According to MEAM (force field), CuCo (P-6m2) (+2% uniaxial strain along [11-20]) has a ΔE vs. the undeformed cell of 2.566 meV/atom and a uniaxial tensile stress (negative in compression) of 3.452 GPa.
At the PET-MAD-S 1.6 (machine-learned potential) level, Ir2PtPdSi4 (Pm) (-3.6% biaxial strain in the (001) plane, other dimensions held) shows a ΔE vs. the undeformed cell of 55.77 meV/atom and an average in-plane stress (σxx + σyy)/2 (tensile > 0) of -18.75 GPa.
At the PET-OMAD-S+D3(BJ) (machine-learned potential) level, Al4GaP5 (Cm) (-1% biaxial strain in the (001) plane) shows a ΔE vs. the undeformed cell of 1.785 meV/atom and an average in-plane stress (σxx + σyy)/2 (tensile > 0) of -1.451 GPa.
According to MACE-MPA-0 (machine-learned potential), Co3La2 (Cmce) (+2% biaxial strain in the (001) plane) has a ΔE vs. the undeformed cell of 3.027 meV/atom and an average in-plane stress (σxx + σyy)/2 (tensile > 0) of 1.219 GPa.
At the CHGNet 0.3.0 (machine-learned potential) level, MoTi3CN (Imm2) (+3% uniaxial strain along [010], other dimensions held) shows a ΔE vs. the undeformed cell of 10.54 meV/atom and a uniaxial tensile stress (negative in compression) of 8.411 GPa.
At the PET-MAD-S 1.6 (machine-learned potential) level, antifluorite Rb2Se (Fm-3m) (+2.4% biaxial strain in the (110) plane, other dimensions held) shows a ΔE vs. the undeformed cell of 5.056 meV/atom and an average in-plane stress (σxx + σyy)/2 (tensile > 0) of 0.735 GPa.
According to DFT (r2SCAN), Be2Na2O3 (P2_1/c) (+2.25% shear strain between [001] and [010]) has a ΔE vs. the undeformed cell of 1.253 meV/atom and a shear stress τ of 2.000 GPa.
At the PET-OMat-S (machine-learned potential) level, Al3GaN4 (P-43m) (+1.6% biaxial strain in the (001) plane) shows a ΔE vs. the undeformed cell of 4.849 meV/atom and an average in-plane stress (σxx + σyy)/2 (tensile > 0) of 4.332 GPa.
According to DFT (r2SCAN), Hf2CaSrO6 (I-42m) (-3.6% biaxial strain in the (001) plane, other dimensions held) has a ΔE vs. the undeformed cell of 42.86 meV/atom and an average in-plane stress (σxx + σyy)/2 (tensile > 0) of -15.60 GPa.
At the MACE-MPA-0+D3(BJ) (machine-learned potential) level, trigonal selenium (+1% biaxial strain in the (0001) plane, other dimensions held) (remark: doubtful: it relaxed to a cell whose proportions differ from the given one's by over 8%) shows a ΔE vs. the undeformed cell of 0.679 meV/atom and an average in-plane stress (σxx + σyy)/2 (tensile > 0) of 0.366 GPa.
At the PET-OMat-S (machine-learned potential) level, WMo (Cmmm) (-1% biaxial strain in the (100) plane) shows a ΔE vs. the undeformed cell of 5.292 meV/atom and an average in-plane stress (σxx + σyy)/2 (tensile > 0) of -5.358 GPa.
At the DFT-PBE level, GaInCu2Se4 (I-4) (+1.5% biaxial strain in the (110) plane) shows a ΔE vs. the undeformed cell of 3.283 meV/atom and an average in-plane stress (σxx + σyy)/2 (tensile > 0) of 1.522 GPa.
At the PET-OMat-S (machine-learned potential) level, K2SbNbO6 (Pmm2) (-3% biaxial strain in the (100) plane) shows a ΔE vs. the undeformed cell of 26.92 meV/atom and an average in-plane stress (σxx + σyy)/2 (tensile > 0) of -11.97 GPa.
At the MACE-MPA-0 (machine-learned potential) level, Fe2LaSrO6 (P4/mmm) (+1% uniaxial strain along [001]) shows a ΔE vs. the undeformed cell of 0.677 meV/atom and a uniaxial tensile stress (negative in compression) of 1.748 GPa.
According to PET-OMat-S (machine-learned potential), Cr3Fe3Ni2C2 (P-4m2) (+0.8% uniaxial strain along [110]) has a ΔE vs. the undeformed cell of 0.444 meV/atom and a uniaxial tensile stress (negative in compression) of 1.622 GPa.
According to DFT-PBEsol, rhombohedral TaBiBa2O6 (-1.6% biaxial strain in the (0001) plane) (remark: doubtful) has a ΔE vs. the undeformed cell of 5.708 meV/atom.
At the PET-MAD-S 1.6 (machine-learned potential) level, a freestanding sheet of In6TeS2Se3 (-1.2% biaxial strain in its plane) shows a ΔE vs. the undeformed cell of 2.302 meV/atom and an average in-plane stress (tensile positive) of -0.909 N/m.
At the PET-OMAD-S (machine-learned potential) level, greenockite (cadmium sulfide) (+1.2% uniaxial strain along [0001]) shows a ΔE vs. the undeformed cell of 0.745 meV/atom and a uniaxial tensile stress (negative in compression) of 0.805 GPa.
According to rev-vdW-DF2, Ge4SSe3 (Pm) (-2.4% biaxial strain in the (001) plane, other dimensions held) has a ΔE vs. the undeformed cell of 9.570 meV/atom and an average in-plane stress (σxx + σyy)/2 (tensile > 0) of -2.893 GPa.
According to PET-MAD-S 1.6 (machine-learned potential), AgMo4 (Fmmm) (-1.5% uniaxial strain along [010]) has a ΔE vs. the undeformed cell of 2.420 meV/atom and a uniaxial tensile stress (negative in compression) of -3.114 GPa.
According to GFN1-xTB (tight binding), Ga4P3As (P-4m2) (-2.4% biaxial strain in the (001) plane, other dimensions held) has a ΔE vs. the undeformed cell of 12.59 meV/atom and an average in-plane stress (σxx + σyy)/2 (tensile > 0) of -3.767 GPa.
According to MEAM (force field), Co7Cu (P4/mmm) (-1.5% biaxial strain in the (001) plane, other dimensions held) has a ΔE vs. the undeformed cell of 6.872 meV/atom and an average in-plane stress (σxx + σyy)/2 (tensile > 0) of -6.791 GPa.
According to rSCAN, Ga2AsSb (P3m1) (+3% biaxial strain in the (0001) plane, other dimensions held) (remark: doubtful: it includes the strain energy of another functional's geometry) has a ΔE vs. the undeformed cell of 41.32 meV/atom.
At the PET-OMat-S (machine-learned potential) level, Zn8S5Se3 (P3m1) (+1% uniaxial strain along [1-100]) shows a ΔE vs. the undeformed cell of 0.575 meV/atom and a uniaxial tensile stress (negative in compression) of 0.845 GPa.
According to PET-OMat-S (machine-learned potential), BAl5N5P (P3m1) (+0.8% uniaxial strain along [0001]) has a ΔE vs. the undeformed cell of 0.767 meV/atom and a uniaxial tensile stress (negative in compression) of 2.728 GPa.
According to r2SCAN+D3(BJ), Ga6In2Te3Se5 (P3m1) (+3.6% shear strain between [1-100] and [0001]) has a ΔE vs. the undeformed cell of 0.977 meV/atom and a shear stress τ of 0.272 GPa.
According to rigid-ion Morse (force field), SnSiO4 (Cmmm) (-0.75% biaxial strain in the (010) plane) has a ΔE vs. the undeformed cell of 2.496 meV/atom and an average in-plane stress (σxx + σyy)/2 (tensile > 0) of -5.376 GPa.
According to PET-OMat-S (machine-learned potential), ZrTiO4 (Pmn21) (-0.5% biaxial strain in the (001) plane) has a ΔE vs. the undeformed cell of 0.525 meV/atom and an average in-plane stress (σxx + σyy)/2 (tensile > 0) of -1.420 GPa.
According to MACE-MPA-0 (machine-learned potential), lithium nitride hydride (I4_1/a) (+2% biaxial strain in the (100) plane, other dimensions held) has a ΔE vs. the undeformed cell of 2.690 meV/atom and an average in-plane stress (σxx + σyy)/2 (tensile > 0) of 2.152 GPa.
According to WC, ZnMgO2 (P3m1) (+3% biaxial strain in the (0001) plane) (remark: doubtful: it relaxed to a cell whose proportions differ from the given one's by over 8%) has a ΔE vs. the undeformed cell of -10.09 meV/atom and an average in-plane stress (σxx + σyy)/2 (tensile > 0) of -8.899 GPa.
According to DFT-PBE, Ba4PbSn5O15 (P4/mmm) (+2% biaxial strain in the (001) plane) has a ΔE vs. the undeformed cell of 9.054 meV/atom and an average in-plane stress (σxx + σyy)/2 (tensile > 0) of 5.029 GPa.
At the DFT-PBE level, Nb2TaP3 (Fdd2) (+4.5% shear strain between [010] and [001]) shows a ΔE vs. the undeformed cell of 11.00 meV/atom and a shear stress τ of 5.001 GPa.